Computed values

crystal; functional; total magnetic moment per atom [μ_B/atom]
MgCu2-type BaPd₂; DFT (r2SCAN); 0.00